Within r2SCAN, harmonic, AgInS2 (R-3m) (element: Ag) is found to have a min. optical phonon freq. at Γ (DFT-r2SCAN, neg. if imag.) of 62 cm^-1, an ω_max(Γ) (r2SCAN, no LO-TO splitting) of 279 cm^-1, an ω_min at cell-doubling q-points (r2SCAN, negative if imaginary) of 29 cm^-1, a r2SCAN most negative phonon frequency (0 if no imaginary modes) of 0 cm^-1, a maximum phonon wavenumber at the r2SCAN level of 295 cm^-1 and an average phonon frequency (r2SCAN) of 148 cm^-1.

Within hybrid DFT (HSE06), Li2AuF6 (P42/mnm, tetragonal) is found to have a computed min. direct gap of 2.64 eV.

Within G0W0 with the Bethe-Salpeter equation (from r2SCAN), Ba3Nb2O8 (C2/c, monoclinic) is found to have a computed E_g^opt (G0W0+BSE) of 5.76 eV, a lowest direct excitonic transition energy from G₀W₀ and the Bethe–Salpeter equation of 5.77 eV and a computed exciton binding energy E_b accounted for in the optical band gap of 1.06 eV.

A (31-1) slab of ZnSn2Sb2 (C2/m, monoclinic) was studied in r2SCAN+rVV10, where its work function φ equals 4.84 eV.

PtRh3Te8 (P-3m1, trigonal) was studied in DFT (r2SCAN), where its magnetic moment equals 0.00 μ_B/atom.

When RuO2 (P42/mnm) is measured, the cohesive energy is 5.02 eV per atom (heats of formation). When RuO2 (tetragonal, P42/mnm) is measured, the density is 7200 kg/m³, or 7.2 g/cm³. Within DFT (r2SCAN), RuO2 (ruthenium(IV) oxide) (Pbcn, orthorhombic) is found to have a density of 7.12 g/cc, a formation energy ΔE_cp relative to the most competing phases of 49 meV atom⁻¹, a cohesion energy of 5.14 eV/atom and an electronic DOS g(E_F) of 0.21 per eV per atom.

Within hybrid DFT (HSE06), BiNbReO6 (P21, monoclinic) is found to have a computed VBM–CBM gap of 2.01 eV.

SrV3NSe4 (Pmmn, orthorhombic) was studied in hybrid DFT (HSE06), where its magnetic moment equals 0.00 μ_B/atom.

Nb6Si (R-3m, rhombohedral) was studied in DFT (r2SCAN), where its magnetic moment equals 0.00 μ_B/atom.

Mg5V3O8 (Amm2, orthorhombic) was studied in r2SCAN+U, where its maximum local magnetic moment equals 2.20 Bohr magnetons, its magnetization equals 0.00 T and its energy gain of the FM state over the most stable alternative spin configuration equals -212 meV per magnetic atom.

Within DFT (r2SCAN), Hf3Si5 (Fdd2, orthorhombic) is found to have a density of 8.61 g/cc, a formation energy ΔE_cp relative to the most competing phases of 178 meV atom⁻¹, a cohesion energy of 5.77 eV/atom and an electronic DOS g(E_F) of 0.49 per eV per atom.

Sc4ZrV2Fe8 (I41/a, tetragonal) was studied in DFT (r2SCAN), where its volume equals 15.3 Å³/atom.

Within r2SCAN+rVV10, Mn4Fe3Sb3 (P-3m1, trigonal) is found to have a volume of 17.4 Å³/atom.

Within DFT (r2SCAN), VPd2 (Pnma) is found to have a modulus of elasticity in shear of 75 GPa and an E of 197 GPa.

Within r2SCAN+rVV10, Y2TaS5 (C2/m, monoclinic) is found to have an E_form of -1.88 eV/atom.

ordered Sc0.75In0.25N (P4mm, tetragonal) was studied in DFT (r2SCAN), where its E_form equals -1.61 eV/atom.

RuIr2O7 (P21/c, monoclinic) was studied in r2SCAN+rVV10, where its E_form equals -0.94 eV/atom.

Within DFT (r2SCAN), Ir2O3 (iridium sesquioxide) (Pm, monoclinic) is found to have a volume of 11.1 Å³/atom.

Zn3Bi (P-3, trigonal) was studied in r2SCAN+rVV10, where its volume equals 19.5 Å³/atom.

Within hybrid DFT (HSE06), RbCr3O8 (P-3, trigonal) is found to have a computed min. direct gap of 3.19 eV.

Within HSE06 fit to orders, Monte Carlo, RbBaFe3O6 (C2221, orthorhombic) (couplings: orders-hse06, transition: Néel, kelvin: 300) (remark: classical, and 1240 K with the quantum factor) is found to have a Néel temperature from HSE06 energy mapping of 883 K.

Mo3CrRh11Pt (Amm2) was studied in DFT (r2SCAN), where its compression modulus equals 277 GPa.

Within DFT (r2SCAN), a (101) slab of tetragonal sodium thioantimonate is found to have a valence band maximum below the vacuum level of 4.98 eV.

Within HSE06 fit to orders, SrV2O5 (C2/c) (transition: Néel) is found to have a mean-field T_N from exchange constants fitted to magnetic orderings in HSE06 of 171 K and a paramagnetic Curie temperature θ_p by energy-mapping analysis with HSE06 of 152 K.